First-principles data

Formula & Space group & Case & Functional & Result \\
\hline
BaPd2Ge & No. 59 & - & G0W0@r2SCAN & inelastic lifetime τ of 2 eV electrons in the G0W0 approximation 4.9 fs; electron IMFP at 2 eV (G0W0) 2.5 nm; electron IMFP at 5 eV (G0W0) 0.8 nm; hot-hole lifetime at 2 eV (G0W0) 9.8 fs; hole IMFP at 2 eV (G0W0) 1.8 nm \\
BaCo2Ge2 & I4/mmm & - & G0W0@r2SCAN & inelastic lifetime τ of 2 eV electrons in the G0W0 approximation 3.9 fs; electron IMFP at 2 eV (G0W0) 2.48 nm; electron IMFP at 5 eV (G0W0) 1.2 nm; hot-hole lifetime at 2 eV (G0W0) 3.4 fs; hole IMFP at 2 eV (G0W0) 0.4 nm \\
Sc2GeS & No. 166 & - & G0W0@r2SCAN & inelastic lifetime τ of 2 eV electrons in the G0W0 approximation 9.2 fs; electron IMFP at 2 eV (G0W0) 3.6 nm; electron IMFP at 5 eV (G0W0) 0.8 nm; hot-hole lifetime at 2 eV (G0W0) 3.9 fs; hole IMFP at 2 eV (G0W0) 1.3 nm \\
Fe5AlSi4 & P4/mmm & - & G0W0@r2SCAN & inelastic lifetime τ of 2 eV electrons in the G0W0 approximation 8.5 fs; electron IMFP at 2 eV (G0W0) 4.2 nm; electron IMFP at 5 eV (G0W0) 1.83 nm; hot-hole lifetime at 2 eV (G0W0) 5.9 fs; hole IMFP at 2 eV (G0W0) 0.9 nm \\
ZrGeSb & No. 129 & - & G0W0@r2SCAN & inelastic lifetime τ of 2 eV electrons in the G0W0 approximation 14.3 fs; electron IMFP at 2 eV (G0W0) 7.1 nm; electron IMFP at 5 eV (G0W0) 1.1 nm; hot-hole lifetime at 2 eV (G0W0) 6.2 fs; hole IMFP at 2 eV (G0W0) 3.16 nm \\
Sc2Mo & No. 63 & start: r²SCAN & G0W0@r2SCAN & inelastic lifetime τ of 2 eV electrons in the G0W0 approximation 4.2 fs; electron IMFP at 2 eV (G0W0) 1.0 nm; hot-hole lifetime at 2 eV (G0W0) 2.3 fs; hole IMFP at 2 eV (G0W0) 0.4 nm; electron IMFP at 5 eV (G0W0) 0.3 nm \\
gamma-TiAl & P4/mmm & - & G0W0@r2SCAN & inelastic lifetime τ of 2 eV electrons in the G0W0 approximation 4.0 fs; electron IMFP at 2 eV (G0W0) 1.6 nm; electron IMFP at 5 eV (G0W0) 0.7 nm; hot-hole lifetime at 2 eV (G0W0) 4.3 fs; hole IMFP at 2 eV (G0W0) 2.06 nm \\
Nb3C2 & P-3m1 & - & G0W0@r2SCAN & inelastic lifetime τ of 2 eV electrons in the G0W0 approximation 8.6 fs; electron IMFP at 2 eV (G0W0) 4.2 nm; electron IMFP at 5 eV (G0W0) 0.8 nm; hot-hole lifetime at 2 eV (G0W0) 4.2 fs; hole IMFP at 2 eV (G0W0) 1.15 nm \\
RhTe & P63/mmc & - & G0W0@r2SCAN & inelastic lifetime τ of 2 eV electrons in the G0W0 approximation 4.3 fs; electron IMFP at 2 eV (G0W0) 2.6 nm; electron IMFP at 5 eV (G0W0) 2.3 nm; hot-hole lifetime at 2 eV (G0W0) 4.6 fs; hole IMFP at 2 eV (G0W0) 0.97 nm \\
Y2Ir2In & No. 127 & start: r²SCAN & G0W0@r2SCAN & inelastic lifetime τ of 2 eV electrons in the G0W0 approximation 5.8 fs; electron IMFP at 2 eV (G0W0) 2.8 nm; hot-hole lifetime at 2 eV (G0W0) 5.3 fs; hole IMFP at 2 eV (G0W0) 1.1 nm; electron IMFP at 5 eV (G0W0) 0.6 nm \\
Na4As3 & No. 63 & - & G0W0@r2SCAN & inelastic lifetime τ of 2 eV electrons in the G0W0 approximation 6.2 fs; electron IMFP at 2 eV (G0W0) 2.3 nm; electron IMFP at 5 eV (G0W0) 0.83 nm; hot-hole lifetime at 2 eV (G0W0) 1.3 fs; hole IMFP at 2 eV (G0W0) 0.4 nm \\
Ga2SnBi2 & No. 139 & - & G0W0@r2SCAN & inelastic lifetime τ of 2 eV electrons in the G0W0 approximation 9.7 fs; electron IMFP at 2 eV (G0W0) 9.6 nm; electron IMFP at 5 eV (G0W0) 1.66 nm; hot-hole lifetime at 2 eV (G0W0) 6.8 fs; hole IMFP at 2 eV (G0W0) 6.7 nm \\
Ta4Ni3 & P6/mmm & - & G0W0@r2SCAN & inelastic lifetime τ of 2 eV electrons in the G0W0 approximation 6.4 fs; electron IMFP at 2 eV (G0W0) 1.9 nm; electron IMFP at 5 eV (G0W0) 0.7 nm; hot-hole lifetime at 2 eV (G0W0) 4.8 fs; hole IMFP at 2 eV (G0W0) 0.9 nm \\
FeB-type YCu & - & - & G0W0@r2SCAN & inelastic lifetime τ of 2 eV electrons in the G0W0 approximation 2.97 fs; electron IMFP at 2 eV (G0W0) 1.1 nm; electron IMFP at 5 eV (G0W0) 0.3 nm; hot-hole lifetime at 2 eV (G0W0) 4.0 fs; hole IMFP at 2 eV (G0W0) 1.2 nm \\
B19 WIr & - & - & G0W0@r2SCAN & inelastic lifetime τ of 2 eV electrons in the G0W0 approximation 11.3 fs; electron IMFP at 2 eV (G0W0) 4.7 nm; electron IMFP at 5 eV (G0W0) 1.6 nm; hot-hole lifetime at 2 eV (G0W0) 7.6 fs; hole IMFP at 2 eV (G0W0) 2.9 nm \\
YPd5Al2 & No. 139 & - & G0W0@r2SCAN & inelastic lifetime τ of 2 eV electrons in the G0W0 approximation 14.0 fs; electron IMFP at 2 eV (G0W0) 5.5 nm; electron IMFP at 5 eV (G0W0) 1.4 nm; hot-hole lifetime at 2 eV (G0W0) 14.7 fs; hole IMFP at 2 eV (G0W0) 3.4 nm \\